Calculations on Ag replacing Al in AlN (charge -1, spin 1/2, about C3v symmetry, nucleus: N with 3 Al at 1.86 to 1.87 Å and 1 Ag at 2.14 Å, with the most spin) with HSE06 yield an isotropic ¹⁴N hyperfine coupling a of 21.5 MHz, an axial ¹⁴N hyperfine coupling b (A∥ = a + 2b) of 18.8 MHz, a quadrupole coupling eQVzz/h of ¹⁴N of 3.48 MHz, a field-gradient asymmetry η of 0.00, a net spin on the atom (in its Voronoi cell) of 0.372 electrons and a net s spin on the atom (in its PAW sphere) of 0.012 electrons.
With r2SCAN, we obtain for vanadium replacing Nb in ferroelectric LiNbO3 (R3c, #161) a Bader charge of the V atom (defect charge -3) of 1.85 e.
Calculations on the Se knock-on in WSe2 (2H polytype, bonded to 3 W, 150-atom supercell at 0 K, r2SCAN+rVV10 lattice, recoil along [-0.11 -0.89 1 -0.55], 104° off a bond direction, passing 1.2 Å from the Se atom 4.9 Å ahead, single trajectory at 11.9 eV recoil) with r2SCAN molecular dynamics (remark: may be off, as a trajectory didn't conserve energy well) yield a kinetic energy of the struck atom (at 60.92 fs) of 2.94 eV, a kinetic energy of the struck atom (at 95.43 fs) of 0.88 eV, a kinetic energy of the struck atom (at 139.47 fs) of 0.87 eV, a kinetic energy of the struck atom (at 206.97 fs) of 0.32 eV, a kinetic energy of the struck atom (at 311.97 fs) of 0.47 eV and a kinetic energy of the struck atom (at 461.97 fs) of 0.16 eV.
With ωB97M-V//ωB97X-D3(BJ), we obtain for the gas-phase dissociation InCl2(dmae)⁺ (rearranged) → InCl2 + dmae⁺ (rearranged) (dmae: 2-dimethylaminoethoxo) (remark: not checked against measurements) a dissociation energy at 0 K of 0.10 eV.
With r2SCAN with semicore states, we obtain for a Ga atom (bonded to 4 O at 1.82 to 1.96 Å) in amorphous In-Ga-Zn oxide (In:Ga:Zn = 1:3:6) (defect-free, quenched sample 6) (remark: such values missed their lab check; a learned potential made the glass) a quadrupole coupling C_Q of ⁷¹Ga of 20.3 MHz.
With RPBE//rev-vdW-DF2, we obtain for the elementary step CH3OH* ⟶ CH2OH* + H* on a Ru(0001) surface precovered with 2,3-dimethylbutadiene at 1.3 nm⁻² (1.59 nm² cell, dmbd: 2,3-dimethylbutadiene) (remark: any barrier to entering the layer is left out) an energy of the transition state relative to the gas-phase reactant of 0.97 eV.
With r2SCAN ΔSCF on HSE06 geometries, we obtain for an O atom (bonded to 2 Si at 1.61 to 1.67 Å with an angle of 126°; 2.4 Å from the defect's centre; 0.8 Å into the amorphous Si3N4 from the interface) at a Si dangling bond (backed by two N and one O) with added Br (charge 0; 0.2 Å into the amorphous SiO2 from the interface) in a stack of Si3N4 with an overlayer of SiO2 (remark: atoms' shifts narrowly missed their lab check; one small model of the interface) a core-level O 1s binding-energy shift (relative to the same atom without the defect) of 0.29 eV.
Calculations on the band of the Si-O stretch of OH bonded to Si and Y (one mode per cell) at the reacting site after the step Y-O-H* + HfCl4 → Y-O-HfCl3* + HCl (earlier: YCp3 binds at O-H and loses Cp as CpH, then H2O replaces the grafted group's Cp with OH, releasing CpH (twice)) on α-cristobalite SiO2(101) with 4.9 single silanols per nm² (1.6 nm² cell) with PBEsol (remark: such values missed their lab check in r2SCAN+rVV10; another conformer than in r2SCAN+rVV10; one OH had gained or lost an atom beforehand, which the equation doesn't show; the product may have lower forms) yield a harmonic wavenumber of 883 cm-1.
With LAK on r2SCAN geometries, we obtain for an O atom (bonded to 1 In, 1 Ga and 2 Zn; 2.62 Å from the defect) at an O vacancy holding two H (charge 0; as two H on metals; the missing O was bonded to 2 In, 1 Ga and 1 Zn; nearest metals In at 2.0 Å, Ga at 2.3 Å, Zn at 2.6 Å, In at 2.6 Å and Zn at 3.5 Å) in amorphous InGaZnO4 of low density (4.75 g/cm³) (remark: such values missed their lab check; a learned potential made the glass; includes a lasting rearrangement of the glass) a quadrupole coupling C_Q of ¹⁷O of -2.39 MHz.
With PBEsol ΔSCF on r2SCAN+rVV10 geometries, we obtain for a surface Ta atom (bonded to H and 10 Ta, and to C of the adsorbate; 0.1 Å above the adsorbate-free surface's top heavy atom; one of 3 alike) beside reacted InMe3 (split into CH3In (on Ta) and 2 × CH3 (on Ta)) on bare (110)-oriented tantalum surface (θ = 0.81 nm⁻²) (remark: its lab check passed, but had no case like this; other products may be lower) a core-level Ta 4f7/2 binding energy (from the Fermi level, calibrated to one measured line) of 22.02 eV and a core-level Ta 4f7/2 binding-energy shift (relative to the substrate's own line) of 0.45 eV.
Calculations on gaseous AlMe2Et (name: ethyldimethylaluminium) with G0W0@ωB97X-D3(BJ)//ωB97X-D3(BJ) (remark: not checked against measurements) yield a binding energy of occupied level 2 (counted from the highest, with levels of like energy grouped) of 10.1 eV, a binding energy of occupied level 3 (counted from the highest, with levels of like energy grouped) of 12.4 eV, a binding energy of occupied level 4 (counted from the highest, with levels of like energy grouped) of 12.9 eV, a binding energy of occupied level 5 (counted from the highest, with levels of like energy grouped) of 13.6 eV, a binding energy of occupied level 6 (counted from the highest, with levels of like energy grouped) of 13.9 eV and a binding energy of occupied level 7 (counted from the highest, with levels of like energy grouped) of 14.6 eV.
With binary-encounter-Bethe (BEB) theory on G0W0 levels//ωB97X-D3(BJ), we obtain for gaseous SiMe2(NHtBu) (name: (tert-butylamido)dimethylsilicon) (remark: not checked against measurements) an electron-impact ionization rate coefficient (Maxwellian electrons, kT = 2 eV) of 1e-15 m³/s, an electron-impact ionization rate coefficient (Maxwellian electrons, kT = 3 eV) of 6.3e-15 m³/s, an electron-impact ionization rate coefficient (Maxwellian electrons, kT = 5 eV) of 3.6e-14 m³/s and an electron-impact ionization rate coefficient (Maxwellian electrons, kT = 10 eV) of 1.8e-13 m³/s.
With LDA, we obtain for bilayer GaSe-type Ga2SeTe, AbbA BaaB stacking, top layer flipped relative to the bottom one so that Se faces Se, top layer Se-Ga-Ga-Te from the bottom (stacking listed bottom to top, anions in uppercase) (remark: not checked against measurements) an interlayer spacing between the facing atomic planes of 3.079 Å, an interlayer shear mode of rigid layers of 12.7 cm-1 and an interlayer breathing mode of rigid layers of 24.8 cm-1.
With HSE06-D3(BJ)//r2SCAN+rVV10 with a ωB97M-V cluster correction, we obtain for the etch step (*Si)Ge(OH)3 + H2O(g) + H2O(g) → *SiH + Ge(OH)4(g) + H2O(g) (H2O breaking the last Ge-Si back bond, with a second H2O as the proton's relay; once the site has reacted with 2 H2O) on dimerized Si0.5Ge0.5(100)-(2×1) with all dimer atoms singly capped by hydrogen (scission of the 2.39 Å bond at the Ge with starting bonds Ge-O 1.78, 1.79, 1.80 Å and Ge-Si 2.39 Å, in-plane cell area 1.22 nm²) (remark: not checked against measurements; may include the relief of strain in an etched pit; one random arrangement of the alloy) a reaction energy (from the separated reactants to the separated products) of 0.13 eV, a reaction energy (from the separated reactants to the adsorbed products, before desorption) of -0.80 eV and a desorption energy of both gaseous products of 0.93 eV.
With PBEsol on r2SCAN+rVV10 geometries, we obtain for a shorted capacitor of polar (Pca21) ZrO2 (001) between Ti-ended TiN(111) electrodes (8 cation planes thick, rock-salt TiN strained to fit the film, abrupt single-domain model, polarization counted from cubic fluorite, with 1/2 O removed and 1/2 F added for each outermost cation at its top interface) (remark: not checked against measurements; a band edge is near the Fermi level in r2SCAN+rVV10, so carriers may spill into the film; electrons in the film probably pin an interface's barrier; such voltages were far off in lab checks, mostly with the wrong sign) a built-in voltage (top electron barrier minus bottom, at zero displacement field) of 0.13 V.
Calculations on Pd3Be (Cmcm, #63) (single-crystalline, (101) top surface, in-plane current with I ⟂ [10-1], specularity parameter p = 0 at all surfaces) with r2SCAN + a Boltzmann size-effect model (remark: not checked against measurements; its bulk resistivity comes from a calculation that missed its lab check) yield a thin-film resistivity at 295 K (5 nm thick) of 19.5 μΩ cm, a thin-film resistivity at 295 K (10 nm thick) of 12.5 μΩ cm and a thin-film resistivity at 295 K (20 nm thick) of 8.93 μΩ cm.